Computed values

crystal, case, theory, remark, formation energy of substitutional Ta on the Si site (referenced to the elemental solids) [eV]
Ta substituting for one Si atom at a depth of 4.6 Å in Si/Ti-terminated C54-TiSi₂(131), "crystal axes a, b, c in order of increasing length", BEEF-vdW on rescaled rev-vdW-DF2 geometries, the same calculation in rev-vdW-DF2 missed its lab check on pure metals, 1.57